Compound, Symmetry, Case, Theory, Remark, Result
LiTaO₃, R3c, "cleavage fracture along a (011̄2) sheet of H_i defects, LiNbO₃ prototype, 7.12 H/nm², i.e. 2 per primitive 2D cell, no net cell charge, cleavage between planes spaced 1.03 Å, Li-terminated versus O-terminated faces", r2SCAN, -, rigid separation energy (at a rigid opening of 0.25 Å) 0.215 J/m²; rigid separation energy (at a rigid opening of 0.45 Å) 0.539 J/m²; rigid separation energy (at a rigid opening of 0.65 Å) 0.878 J/m²; rigid separation energy (at a rigid opening of 0.9 Å) 1.255 J/m²; rigid separation energy (at a rigid opening of 1.4 Å) 1.786 J/m²; rigid separation energy (at a rigid opening of 2.2 Å) 2.174 J/m²
wurtzite GaN, P6₃mc, "(Fe_Ga–V_N) defect complex, total magnetic moment 4 μB for q = 0 and 3 μB for q = -1", HISS, -, mass-weighted displacement ΔQ between the charge states (0/-1) 4.05 amu^½ Å; largest displacement of an atom between the charge states (0/-1) 0.46 Å
HfN, Fm3̄m, "iron diffusing by the vacancy mechanism, Hf sublattice, paired with V_Hf, rich limits at the elemental references or the onset of spontaneous vacancy formation, other compounds not considered", PBEsol on r2SCAN geometries, the same calculation in r2SCAN missed its lab check; diffusion in real samples may be far faster, activation energy of diffusion with equilibrium vacancies (Hf-rich) 5.01 eV; activation energy of diffusion with equilibrium vacancies (N-rich) 3.12 eV
the reaction HCN* → CH* + N* on Si-terminated NbSi2(10-12) precovered with 3.9 Si per nm², -, 1.53 nm² cell, rev-vdW-DF2, this method missed its lab check on clean surfaces' barriers; the search may have missed a lower arrangement of the layer, activation barrier from the adsorbed reactant 1.13 eV; energy of the transition state relative to the gas-phase reactant -0.46 eV